Simulation summary

1. MgAgZn2 (I-4m2): DFT (r2SCAN) real part of the relative permittivity at 633 nm -22, dielectric loss factor ε″ at 633 nm wavelength 25
2. Al8Ag4CaSi (P4mm, no. 99): DFT (r2SCAN) real part of the relative permittivity at 633 nm 6.1, dielectric loss factor ε″ at 633 nm wavelength 14
3. Al2GaAg (P4/mmm, no. 123): DFT (r2SCAN) real part of the relative permittivity at 633 nm -37, dielectric loss factor ε″ at 633 nm wavelength 26
4. Sn2Pd4LaSr (P-6m2, no. 187): DFT (r2SCAN) real part of the relative permittivity at 633 nm -0.79, dielectric loss factor ε″ at 633 nm wavelength 6.3
5. InCuLa (P-62m, no. 189): DFT (r2SCAN) real part of the relative permittivity at 633 nm -1.2, dielectric loss factor ε″ at 633 nm wavelength 25
6. Bi2ZnPd9 (P4/mmm, no. 123): DFT (r2SCAN) real part of the relative permittivity at 633 nm -4.4, dielectric loss factor ε″ at 633 nm wavelength 37
7. AgYLa4 (P4/mmm, no. 123): DFT (r2SCAN) real part of the relative permittivity at 633 nm -8.6, dielectric loss factor ε″ at 633 nm wavelength 21
8. Ba2PdZn4Ge3 (P-4m2): DFT (r2SCAN) real part of the relative permittivity at 633 nm 8.6, dielectric loss factor ε″ at 633 nm wavelength 21
9. InZn3Cu4La2 (P-4m2, no. 115): DFT (r2SCAN) real part of the relative permittivity at 633 nm -11, dielectric loss factor ε″ at 633 nm wavelength 15
10. MnPdCu2 (P4/mmm): DFT (r2SCAN) real part of the relative permittivity at 633 nm -2.0, dielectric loss factor ε″ at 633 nm wavelength 22
11. Sn2Pd2Ca (C2/m, no. 12): DFT (r2SCAN) real part of the relative permittivity at 633 nm -5.6, dielectric loss factor ε″ at 633 nm wavelength 15
12. W8V (I4/mmm, no. 139): DFT (r2SCAN) real part of the relative permittivity at 633 nm -0.36, dielectric loss factor ε″ at 633 nm wavelength 27
13. Pd9SrGe3 (C2/m, no. 12): DFT (r2SCAN) real part of the relative permittivity at 633 nm -6.7, dielectric loss factor ε″ at 633 nm wavelength 20
14. Ga2In3Au8 (C2/m, no. 12): DFT (r2SCAN) real part of the relative permittivity at 633 nm -22, dielectric loss factor ε″ at 633 nm wavelength 20
15. Mo3K2As3 (P-6m2, no. 187): r2SCAN+rVV10 real part of the relative permittivity at 633 nm 17, dielectric loss factor ε″ at 633 nm wavelength 8.9
16. Pt3Te8 (R-3, no. 148): r2SCAN+rVV10 real part of the relative permittivity at 633 nm -5.0, dielectric loss factor ε″ at 633 nm wavelength 18
17. GaRh2LaSi (P4/nmm, no. 129): DFT (r2SCAN) real part of the relative permittivity at 633 nm -0.24, dielectric loss factor ε″ at 633 nm wavelength 16
18. GaInSr2 (P4/mmm, no. 123): DFT (r2SCAN) real part of the relative permittivity at 633 nm -7.5, dielectric loss factor ε″ at 633 nm wavelength 11
19. AuCuTi4 (P4/mmm, no. 123): DFT (r2SCAN) real part of the relative permittivity at 633 nm -1.4, dielectric loss factor ε″ at 633 nm wavelength 29
20. ZnAuTe2 (I-42d): r2SCAN+rVV10 real part of the relative permittivity at 633 nm 1.0, dielectric loss factor ε″ at 633 nm wavelength 1.3
21. Cu4Nb3Si4 (Immm, no. 71): DFT (r2SCAN) real part of the relative permittivity at 633 nm 11, dielectric loss factor ε″ at 633 nm wavelength 21
22. Y8NTe3S3 (R-3m, no. 166): r2SCAN+rVV10 real part of the relative permittivity at 633 nm 0.28, dielectric loss factor ε″ at 633 nm wavelength 10
23. Rh3NiSc2 (R-3m, no. 166): DFT (r2SCAN) real part of the relative permittivity at 633 nm -10, dielectric loss factor ε″ at 633 nm wavelength 36
24. ZnCuHf4 (P4/mmm, no. 123): DFT (r2SCAN) real part of the relative permittivity at 633 nm 5.2, dielectric loss factor ε″ at 633 nm wavelength 19
25. LaRh5Si2 (Immm): DFT (r2SCAN) real part of the relative permittivity at 633 nm -3.3, dielectric loss factor ε″ at 633 nm wavelength 22
26. Ga2ZnFeBa (P4/mmm, no. 123): DFT (r2SCAN) real part of the relative permittivity at 633 nm 5.1, dielectric loss factor ε″ at 633 nm wavelength 23
27. NdAuGe (P63mc): DFT (r2SCAN) real part of the relative permittivity at 633 nm -7.0, dielectric loss factor ε″ at 633 nm wavelength 23
28. GaPd3Mg4 (P4/mmm, no. 123): DFT (r2SCAN) real part of the relative permittivity at 633 nm -15, dielectric loss factor ε″ at 633 nm wavelength 13
29. Au2GdSi2 (I4/mmm, no. 139): DFT (r2SCAN) real part of the relative permittivity at 633 nm 4.5, dielectric loss factor ε″ at 633 nm wavelength 19
30. GaCu6Si (Pmm2, no. 25): DFT (r2SCAN) real part of the relative permittivity at 633 nm -8.9, dielectric loss factor ε″ at 633 nm wavelength 5.3
31. GaMg2Y3 (P-3m1, no. 164): DFT (r2SCAN) real part of the relative permittivity at 633 nm 1.4, dielectric loss factor ε″ at 633 nm wavelength 20
32. Zn2Ni3Mo (P4/mmm, no. 123): DFT (r2SCAN) real part of the relative permittivity at 633 nm -7.0, dielectric loss factor ε″ at 633 nm wavelength 24